{"formula": "ruthenium", "sg": "P6_3/mmc, No. 194", "case": "(0001) cleavage with Mg replacing Ru atoms at the fracture plane, Mg coverage 3.95 atoms nm⁻² or 1 per 4 primitive 1×1 cells, no net cell charge, cleavage through a 2.13 Å interlayer gap", "xc": "RPBE on rescaled r2SCAN geometries", "remark": "the same calculation in r2SCAN missed its lab check", "change in relaxed ideal work of fracture per Mg atom (energy at the new surface minus that in the bulk, negative if embrittling) [eV]": -1.38, "relative change in relaxed work of separation with respect to the pure crystal [%]": -17.6}
{"formula": "aluminum nitride", "sg": "P6_3mc, No. 186", "case": "(10-10) cleavage with Mg replacing Al atoms at the fracture plane, wurtzite phase, Mg areal density 1.62 nm⁻², i.e. 1 per 4 in-plane primitive cells, no net charge, cleavage between atomic layers separated by 1.79 Å, mixed Al/N termination on each side", "xc": "HSE06 on r2SCAN geometries", "remark": "not checked against measurements; may depend on the slab's thickness", "change in relaxed ideal work of fracture per Mg atom (energy at the new surface minus that in the bulk, negative if embrittling) [eV]": -2.03, "relative change in relaxed work of separation with respect to the pure crystal [%]": -11.2, "ideal work of separation to form two relaxed surfaces [J m⁻²]": 4.15}